DFT results

ordered W0.5Mo0.5Te0.5SSe0.5, isolated sheet by PBEsol → computed band gap 1.4 eV